DFT results

Sc₄NiAl₁₂ [Im3̄m, cubic]; r²SCAN; lightness in the CIE L*a*b* color space: 82; redness (a*): -1; CIELAB b*: 3; CIELAB chroma C*: 3